| crystal | space group | case | method | remark | result |
|---|---|---|---|---|---|
| SnGeO4 | P21/c | +1.5% biaxial strain in the (100) plane | PET-OMat-S (machine-learned potential) | - | volume per atom 11 Å^3/atom |
| Br2CoO2Ti | - | freestanding sheet, -2% in-plane uniaxial strain perpendicular to the shortest lattice vector | PBEsol | doubtful | work function φ 5.7 eV |
| MoN2Nb | P-3m1 | - | PBE | - | average DOS within approximately ±0.2 eV of the Fermi level 0.413 states/eV per atom; Fermi-surface average of vF 5.835 10⁵ m/s |
| C2HfSi | R3m | - | PET-MAD-S 1.6 (machine-learned potential) | without LO-TO splitting | highest phonon wavenumber at q = 0 (without LO–TO splitting) 808 1/cm |
| FeO6Sr2V | P4/mmm | - | PBEsol | - | average DOS within approximately ±0.2 eV of the Fermi level 0.266 states/eV per atom; spin polarisation of the electronic states near the Fermi level -32.80 %; maximum local spin moment 2.642 μ_B |
| GeSi3 | P3m1 | pressure: 1 GPa | revPBE | - | computed energy gap 0.5 eV |
| AuPd2 | Cmcm | pressure: 4 GPa | PBE | - | computed energy gap 0.0 eV |
| CoLa4O8Tl | Cmmm | - | PBE+U | - | lattice parameter a 5.941 Å; b 12.68 Å; c 5.892 Å |